r2SCAN+rVV10 gives AgBr(111) covered by TiSi2(001) (Fddd) (remark: this method failed a lab check: work of separation) a work of separation (WoS) of 1.35 J/m^2. r2SCAN+rVV10 gives c-BN(100) covered by cubic SrZrO3(100) a work of separation (WoS) of 2.95 J/m^2, a shortest nearest-neighbor distance across the interface of 1.39 angstrom and an interfacial dipole of -1.88 eV. r2SCAN+rVV10 predicts that cubic CdSe(110) covered by TiAlN2(001) [rock salt (100)] (remark: this method failed a lab check: work of separation) has a work of separation (WoS) of 0.98 J/m^2. r2SCAN+rVV10 gives Pnma Sr2Ge(100) on P212121 ZnO2H2(101) a work of separation (WoS) of 1.31 J/m^2, a shortest nearest-neighbor distance across the interface of 2.21 angstrom and an interfacial dipole of -0.94 eV. r2SCAN+rVV10 predicts that NaF(100) covered by Ca2AsI(10-14) has a work of separation (WoS) of 0.49 J/m^2, a shortest nearest-neighbor distance across the interface of 2.33 angstrom and an interfacial dipole of 1.76 eV. r2SCAN+rVV10 predicts that TiAlN2(001) [rock salt (100)] covered by PaAs(100) has a work of separation (WoS) of 2.29 J/m^2, a shortest nearest-neighbor distance across the interface of 2.63 angstrom and a Φ(PaAs) − Φ(TiAlN2) of 1.65 eV. r2SCAN+rVV10 predicts that Pm-3m TiIr3(110) on Pm-3m FeCo(110) has a work of separation (WoS) of 5.12 J/m^2, a shortest nearest-neighbor distance across the interface of 2.44 angstrom and a Φ(TiIr3) − Φ(FeCo) of -0.27 eV. r2SCAN+rVV10 gives PbTe(110) covered by SrNb2O6(010) a work of separation (WoS) of 0.51 J/m^2, a shortest nearest-neighbor distance across the interface of 2.63 angstrom and an interfacial dipole of -0.51 eV. r2SCAN+rVV10 gives tetragonal GeO2(110) covered by KTaO3(110) a work of separation (WoS) of 0.61 J/m^2, a shortest nearest-neighbor distance across the interface of 1.86 angstrom and an interfacial dipole of -1.45 eV. r2SCAN+rVV10 gives IrO2(110) covered by CuSe2(101) a work of separation (WoS) of 1.73 J/m^2, a shortest nearest-neighbor distance across the interface of 1.92 angstrom and a Φ(CuSe2) − Φ(IrO2) of -0.77 eV. r2SCAN+rVV10 gives TaON(11-1) covered by Ta(100) (remark: this method failed a lab check: work of separation) a work of separation (WoS) of 3.37 J/m^2. r2SCAN+rVV10 predicts that the Ni(001)–polar orthorhombic hafnia-type HfO2(110) interface (remark: this method failed a lab check: a work of adhesion's change between two substrates) has an interfacial cleavage energy of 2.14 J/m^2, an adhesion work (no more than twice the surface energy of the metal) of 2.14 J/m^2 and a wetting angle θ of 105 °.